Hf4GaC3 (#194) | r2SCAN | bulk modulus 184 GPa
arsenopyrite-type RuSbTe | r2SCAN | bulk modulus 118 GPa